Simulation summary

Compound, Symmetry, System, Method, Result
ScAgCu2F8, I-4, -, LDA, largest single-site spin moment (m_max) 0.000 Bohr magnetons
α-O, C2/m, started as C2/m, rVV10+SOC, largest single-site spin moment (m_max) 0.808 Bohr magnetons; maximum absolute m_orb over all atomic sites 0.000 Bohr magnetons